{"formula": "Ti3GeO8", "sg": "Cmmm", "xc": "r²SCAN+U+rVV10", "heat of formation [eV atom⁻¹]": -2.94}
{"formula": "monoclinic zinc tungstate (ZnWO4)", "sg": "P2/c, #13", "case": "gap: HSE06, wavelength: 589, thickness: 500", "xc": "r²SCAN with independent particles and HSE06's gap, at long wavelengths", "index of refraction n(λ → ∞) at the independent-particle level": 2.21, "IPA birefringence Δn(0) in the static limit": 0.137, "experiment": "refractive index = 2.2"}